First-principles data

According to HSE06, V_Ga near the interface of pseudomorphic Al0.25Ga0.75N on GaN(0001) (1.0 Å into the Al0.25Ga0.75N from interface 2, the N-face (000-1) of GaN against Al0.25Ga0.75N, site bonded to 4 N) (remark: one site in one model; a metastable level; a broken-symmetry spin state; this method missed its lab check) has a vertical level above valence band of GaN (charge +1 to 0) of 1.03 eV, a relaxation energy after the vertical transition (charge +1 to 0) of 0.36 eV, a vertical level above valence band of GaN (charge 0 to +1) of 0.31 eV, a relaxation energy after the vertical transition (charge 0 to +1) of 0.35 eV and a mass-weighted displacement ΔQ between the charge states (+1/0) of 1.5 amu^½ Å.
At the HSE06 level, the O interstitial at SiO2/polar GaN interfaces (6.2 Å into the amorphous SiO2 from interface 1, the Ga face, (0001), of GaN against SiO2, bonded to 1 O + 1 Si at charge +1, bonded to 1 Ga + 1 Si at charge -2) (remark: one site in one model; its depth differs with its charge; this method missed its lab check; includes rebonding) shows a vertical level above valence band of GaN (charge -1 to 0) of 0.05 eV, a relaxation energy after the vertical transition (charge -1 to 0) of 1.22 eV and a mass-weighted displacement ΔQ between the charge states (0/-1) of 20.9 amu^½ Å.
According to HSE06, N vacancy close to the GaN(0001)/HfO2 interface (GaN side of interface 2, the N-face (000-1) of GaN facing HfO2, 0.9 Å in, 3 Ga and 1 Hf neighbours) (remark: one site in one model; a metastable level; this method missed its lab check; includes rebonding) has a vertical level above valence band of GaN (charge 0 to -1) of 3.39 eV, a relaxation energy after the vertical transition (charge 0 to -1) of 0.74 eV, a vertical level above valence band of GaN (charge -1 to 0) of 1.86 eV, a relaxation energy after the vertical transition (charge -1 to 0) of 0.80 eV and a mass-weighted displacement ΔQ between the charge states (0/-1) of 8.6 amu^½ Å.
At the HSE06 level, an N vacancy near the interface of Si3N4 on the polar faces of GaN (6.0 Å into the GaN from interface 2, the N face, (000-1), of GaN against Si3N4, at a site bonded to 4 Ga) (remark: one site in one model; this method missed its lab check) shows a vertical level above valence band of GaN (charge 0 to -1) of 3.78 eV, a relaxation energy after the vertical transition (charge 0 to -1) of 0.74 eV, a vertical level above valence band of GaN (charge -1 to 0) of 2.28 eV, a relaxation energy after the vertical transition (charge -1 to 0) of 0.76 eV and a mass-weighted displacement ΔQ between the charge states (0/-1) of 3.0 amu^½ Å.
According to HSE06, N vacancy close to the GaN(0001)/Al2SiO5 interface (GaN side of interface 2, the N-face (000-1) of GaN facing Al2SiO5, 0.8 Å in, 3 Ga and 1 Si neighbours) (remark: one site in one model; a metastable level; includes a wider rearrangement of the stack; this method missed its lab check) has a vertical level above valence band of GaN (charge +2 to +1) of 1.82 eV, a relaxation energy after the vertical transition (charge +2 to +1) of 1.12 eV, a vertical level above valence band of GaN (charge +1 to +2) of -0.21 eV, a relaxation energy after the vertical transition (charge +1 to +2) of 0.91 eV and a mass-weighted displacement ΔQ between the charge states (+2/+1) of 3.8 amu^½ Å.